DFT results

Q: What does r2SCAN give for the (001) surface plane of Ca9Ge2S8 in P2_1/m?
A: The surface formation energy is 0.3 J m⁻².

Task: estimate the r2SCAN+rVV10 result for the (0001) surface of LaO in P-3m1.
Answer: surface formation energy 0.9 J m⁻²